First-principles data

Ca2 Cd1 N1 Sb1 (P4/mmm), using the Ca2ZnNSb cell parameters by DFT (PBEsol) -> N(E) within ~0.2 eV of EF 0.058 states/eV per atom
B1 Ni2 (I4/mcm), biaxial ε∥ = +2%, (001) plane by HSE06 hybrid DFT -> N(E) within ~0.2 eV of EF 0.409 states/eV per atom, ΔE vs. the undeformed cell 10.02 meV/atom, half-trace of the in-plane stress tensor (compression negative) 8.744 GPa
HfZr3Cu2 (P4mm) by vdW-DF3-opt1 -> N(E) within ~0.2 eV of EF 0.600 states/eV per atom
MgHf3N4 (Pm-3m) by HSE06 hybrid DFT -> N(E) within ~0.2 eV of EF 0.128 states/eV per atom, GH 186.9 GPa, Young's modulus E in the Hill approximation 453.0 GPa, c11 522.2 GPa, c12 131.9 GPa, c44 181.6 GPa
Ca1 Mg3 (I4/mmm) by DFT (PBEsol) -> N(E) within ~0.2 eV of EF 0.614 states/eV per atom
BaCuSnGe2 (I4mm) by r2SCAN+SOC -> N(E) within ~0.2 eV of EF 0.260 states/eV per atom
Ta3 Ti1 W2 (Cmm2) by r2SCAN meta-GGA -> N(E) within ~0.2 eV of EF 1.098 states/eV per atom, orientationally averaged unscreened plasma frequency 5.797 eV, direction-averaged resistivity scaling figure of merit (ρ0λ) 7.200 10⁻¹⁶ Ω m²
Ba1 Co1 Cu1 P2 (I-4m2) by HSE06 hybrid DFT -> N(E) within ~0.2 eV of EF 0.460 states/eV per atom, GH 38.16 GPa, Young's modulus E in the Hill approximation 97.63 GPa, c11 151.8 GPa, c12 28.58 GPa, c13 51.26 GPa